DFT results

1T-PtSe2 (P-3m1), atomically thin sheet, 4-layer stack by rev-vdW-DF2 -> vacuum work function 5.00 eV
Ta8Ru (I4/mmm), (110) surface, d_slab = 20.7 Å by r2SCAN+SOC -> vacuum work function 4.88 eV
Ta4InSe4S4 (F-43m), (001) surface, d_slab = 15.6 Å by r2SCAN -> vacuum work function 4.80 eV
ScAgSn (P63mc), (10-10) surface, d_slab = 3.9 Å by HSE06 -> vacuum work function 3.93 eV